DFT results

r²SCAN+U run on lithium iron(III) oxide (Pna2_1) finished: root-mean-square displacement of Li along one axis at 0 K = 0.081 Å, root-mean-square displacement of Fe along one axis at 0 K = 0.041 Å, root-mean-square displacement of O along one axis at 0 K = 0.057 Å
DFT (r2SCAN) run on β-Gd2B4O9 finished: root-mean-square displacement of Gd along one axis at 0 K = 0.030 Å, root-mean-square displacement of B along one axis at 0 K = 0.049 Å, root-mean-square displacement of O along one axis at 0 K = 0.051 Å
r²SCAN+U run on trivanadium heptoxide (C2/c) finished: root-mean-square displacement of V along one axis at 0 K = 0.038 Å, root-mean-square displacement of O along one axis at 0 K = 0.061 Å
DFT (r2SCAN) run on K3Pt2O4 (Cmcm) finished: root-mean-square displacement of K along one axis at 0 K = 0.060 Å, root-mean-square displacement of Pt along one axis at 0 K = 0.032 Å, root-mean-square displacement of O along one axis at 0 K = 0.061 Å